Computed values

formula & symmetry & system & functional & remark & E_vac − EF [eV] \\
\hline
Al2Sc3Zn4(010) slab & C2/m & 4.3 Å slab & PBEsol & doubtful: the cells may differ in a second way, such as a distortion that only some of them made, so their differences needn't come from the stated change & 4.21 \\
Hf3Zr3AuSb2 & P-62m & (10-10) surface, 6.7 Å film & HSE06 & - & 4.04 \\
Si6TaVW(010) slab & Fmm2 & 4.0 Å slab & HSE06 & - & 4.42 \\
HfTi2Sb & - & (001) film, about 8 Å thick (on the ordered crystal's own axes), with Nb for the outermost Ti & r2SCAN & - & 4.23 \\
V11Mo & Immm & (001) surface, 12.6 Å film & r2SCAN & - & 4.85 \\
Se4Zr3 & - & (001) thin film, approximately 12 Å thick & r2SCAN & - & 4.76 \\
Ga3NiSr(100) slab & I4mm & 10.7 Å slab & PBEsol & - & 3.78 \\
TiWB2 & Amm2 & (110) surface, 6.6 Å film & WC & - & 4.30 \\
In3ScZr3 & - & (0001) thin film, ~12 Å thick, indexed on the ordered crystal's axes, outermost In replaced by Ga & PBEsol & - & 3.87 \\
Mo2V(010) slab & Cmcm & 6.5 Å slab & r2SCAN & - & 4.70 \\
AgPt(10-11) slab & R-3m & 4.8 Å slab & MS-PBEl & - & 4.99 \\
H5La2(110) slab & I41/amd & 5.8 Å slab & HSE06 & - & 2.03 \\
PtPu2(010) slab & Pnma & 8.2 Å slab & PBEsol & - & 2.85 \\
Al5Co4Ir(110) slab & P4/mmm & 8.1 Å slab & HSE12s & - & 4.69 \\
Mo4Ta3(10-11) slab & R-3m & 11.4 Å slab & HSE06 & - & 3.81 \\
D019 Fe3Ga(10-10) slab & - & 8.8 Å slab & HSEsol & doubtful & 4.58 \\
Ag2LaZn2 & - & (100) thin film, ~8 Å thick, indexed on the ordered crystal's axes, outermost Ag replaced by Cu & r2SCAN & - & 3.42 \\
LaNi3Zn2 & Cmcm & (110) surface, 12.2 Å film & WC & - & 2.94 \\
Ni7Pt5(001) slab & C2/m & 16.4 Å slab & HSE06 & doubtful: the cells may be in different spin or electronic states, so their differences needn't come from the stated change & 4.70 \\
CrPdP & - & (10-10) film, about 11 Å thick, with W for the outermost Cr & v2-sregTM & - & 4.61 \\
ZrTe & - & Cl substituting for Te in a sheet, 1 in 18 & LDA & - & 3.93 \\
InY2Zn(110) slab & Fm-3m & 10.3 Å slab & LDA & - & 3.91 \\
Ni3PtSc4(11-20) slab & R-3m & 6.7 Å slab & HSE06 & - & 3.61 \\
Ag5Cu2(100) slab & C2/m & 4.7 Å slab & r2SCAN & - & 4.32 \\